Formula, Symmetry, Case, Functional, Result
tetragonal calcium magnesium tin phosphide (CaMgSn₂P₄), #82, -, DFT-PBEsol, volume 27 Å^3/atom
MoSnS2Te2, P-3m1, on the lattice of ZrSnS2Te2, DFT-PBEsol, magnetic moment per atom 0.4 μB per atom
rhombohedral zinc hafnium oxide (Zn₂Hf₇O₁₆), #148, -, SevenNet-0 (machine-learned potential), G_VRH 68.51 GPa; E_VRH 182.7 GPa; elastic tensor component C11 263.7 GPa; elastic tensor component C12 148.4 GPa; elastic tensor component C13 131.4 GPa; elastic tensor component C33 290.3 GPa
tetragonal scandium zirconium tantalum oxide (ScZrTaO₆), #102, -, DFT-PBEsol, volume 12 Å^3/atom